## (101)-oriented alpha-cristobalite SiO$_2$ with 4.9 Q3 Si-OH surface sites per nm², band of the symmetric Si-C stretch of CH3 bonded to Si (mixed with the symmetric Si-O stretch of O bonded to two Si; one mode per cell) at the reacting site before the step O-SiMe3* + SiCl4 → O-SiCl3* + SiMe3Cl (earlier: SiMe3(NMe2) binds at O-H and loses NMe2 as HNMe2), cell area 1.6 nm²
rev-vdW-DF2 results
⟨d⟩ of the stretching bonds: 1.871 angstrom

## H-terminated Si(110) (apart from the reaction site), band of the Si-H stretch of SiH bonded to Ge and two Si (one mode per cell) beside the reacting site before the step Si2H6(g) → Si2H5* + H* (at two bonded surface atoms (bare Ge and bare Ge)), cell area 1.3 nm²
DFT (PBEsol) results
⟨d⟩ of the stretching bonds: 1.513 angstrom